PET-MAD-S 1.6 (machine-learned potential) gives Rb2CdF4 [No. 139] a bulk modulus of 44 GPa.

GAM gives CaMg6Cu6 [No. 191] a density of states within about 0.4 eV of the Fermi level of 0.414 states/eV per atom.

DFT-r2SCAN predicts that a 2D sheet of NbW2S5Te has a density of states within about 0.4 eV of the Fermi level of 0.373 states/eV per atom.

r²SCAN0 gives MgCdHg2Te4 [P-42m] a calculated widest gap near the Fermi level of 1.847 eV and a calculated gap between filled and empty levels of 1.847 eV.

DFT-r2SCAN gives Mg substituting for In (site 4 of 6) in In6PAs4Sb [P3m1] (1 in 18) a substitution energy of -0.1 eV.

rVV10 gives a sheet of beta-TeI [C2/m] (2 layers) a cleavage energy of 0.3 J/m2.

DFT-r2SCAN gives La4Y4Sc [No. 139] a lattice constant a of 10.88 Å, a lattice constant c of 5.185 Å, a density of 5.171 g/cm³, a mean distance to the nearest neighbour of 3.572 Å and a shortest distance between two atoms of 3.519 Å.

DFT-HSE06 predicts that the NaCuC2 (110) surface [No. 123] (film 7.9 angstroms in thickness) has a calculated smallest direct gap of 2.589 eV.

TM predicts that A15 V3Pt [Pm-3n] has a density of states within about 0.4 eV of the Fermi level of 1.221 states/eV per atom.

DFT-r2SCAN predicts that HfZr2Co4Si4 [No. 44] has a density of 7.741 g/cm³, a mean distance to the nearest neighbour of 2.428 Å, a lattice constant a of 3.755 Å, a lattice constant b of 6.423 Å, a lattice constant c of 12.61 Å and a mean distance from Hf to its 6 nearest neighbours of 2.738 Å.

r²SCAN+SOC gives Hf substituting for Ti in TiNb4WC4 [P-1] (1 in 4) a density of states within about 0.4 eV of the Fermi level of 0.390 states/eV per atom.

DFT-HSE06 predicts that rhodium-site ruthenium in half-Heusler ScRhTe (1 out of 8) (remark: doubtful: it includes the strain energy of another functional's geometry) has a substitution energy of 1.5 eV.

DFT-HSE06 predicts that FrK2Ag2AuBi2 [C2/m] has a mean distance from Au to its 2 nearest neighbours of 2.760 Å and a mean distance from Ag to its 2 nearest neighbours of 2.805 Å.

PBEsol+DMFT gives a neutral hafnium vacancy in HfNi4Al3 [No. 123] (supercell of 32 atoms) a largest lasting moment of a d shell in the paramagnet of 0.062 μB and a largest instantaneous moment of a d shell of 0.988 μB.

DFT-r2SCAN gives RaCoO6At [No. 149] a calculated band gap of 0.9 eV.

DFT-PBEsol predicts that Ti4GaS8 [F-43m] has a volume of 18 Å³/atom.